According to r2SCAN+rVV10, C₁₆H₂₀Gd₂O₂₀S₂ (P1̄, triclinic) has a n(C 2p) per atom summed over filled states of 2.6, an occupied C 2p band center relative to the valence band maximum of -4.38 eV, a n(O 2p) per atom summed over filled states of 4.8, an occupied O 2p band center relative to the valence band maximum of -3.41 eV, a n(S 3p) per atom summed over filled states of 1.5 and an occupied S 3p band center relative to the valence band maximum of -6.61 eV. At the DFT-r2SCAN level, MnFe6Co2 (C2/m) shows a n(Mn 3d) per atom summed over filled states of 5.8, an occupied Mn 3d band centre relative to EF of -1.98 eV, a n(Fe 3d) per atom summed over filled states of 6.8, an occupied Fe 3d band centre relative to EF of -2.46 eV, a n(Co 3d) per atom summed over filled states of 7.8 and an occupied Co 3d band centre relative to EF of -2.53 eV. According to DFT-r2SCAN, Cu2ZrSe2S (C2/m) has a n(Cu 3d) per atom summed over filled states of 9.7, an occupied Cu 3d band center relative to the valence band maximum of -2.43 eV, a n(Zr 4d) per atom summed over filled states of 2.8, a n(Se 4p) per atom summed over filled states of 4.7, an occupied Se 4p band center relative to the valence band maximum of -3.35 eV and a n(S 3p) per atom summed over filled states of 4.7. At the r2SCAN+rVV10 level, PdNpBr₆ (C2/m, monoclinic) shows a n(Pd 4d) per atom summed over filled states of 8.9, an occupied Pd 4d band center relative to the valence band maximum of -1.87 eV, a n(Np 6d) per atom summed over filled states of 2.2, a n(Np 5f) per atom summed over filled states of 3.9, an occupied Np 5f band center relative to the valence band maximum of -0.74 eV and a n(Br 4p) per atom summed over filled states of 5.2.